Calculated properties

an O vacancy near the interface of amorphous La2O3 on amorphous SiO2, 5.8 Å into the amorphous SiO2 from interface 2, at a site bonded to 2 Si
functional: HSE06
remark: one site in one model; a metastable level; this method missed its lab check
transition level above valence band of amorphous La2O3 (+1/0): 1.31 eV
transition level below conduction band of amorphous La2O3 (+1/0): 3.42 eV
transition level above valence band of amorphous SiO2 (+1/0): 3.52 eV
transition level below conduction band of amorphous SiO2 (+1/0): 3.95 eV

vacant O site near the boundary between non-crystalline La$_2$O$_3$ and non-crystalline HfO$_2$, 2.2 Å into the amorphous HfO2 from interface 2, at a site bonded to 4 Hf
functional: r²SCAN
remark: one site in one model; a metastable level in HSE06; the glass itself may hold the carrier; the defect moves or rebonds away from this site; not converged with the cell's size; a lower structure may be missing; the same calculation in HSE06 missed its lab check
transition level above valence band of amorphous La2O3 (+2/+1): 3.18 eV